First-principles data

[r2SCAN] indium monophosphide in No. 216, (110) cleavage through a layer of interstitial H, 1 H per 2 primitive 2D cells (2.03 nm⁻²), neutral cell, cleavage plane between layers 2.09 Å apart, both faces expose In and P (remark: not checked against measurements): change in the work of rigid separation from the pure host value, per hydrogen atom = -0.94 eV, peak tensile stress in unrelaxed cleavage = 12.8 GPa, change in peak cohesive stress (σ_max − σ_max,pure)/σ_max,pure = -11.4 %